First-principles data

Crystal  Space group  Functional  VB spin splitting [meV]  Linear-in-k valence-band spin-splitting parameter [eV Å]  Conduction-electron spin splitting [meV]  Coefficient α of the linear-in-k spin splitting in the conduction band [eV Å]
K4BaV2S8  #72  r2SCAN with spin–orbit coupling  0.00  0.00  0.00  0.00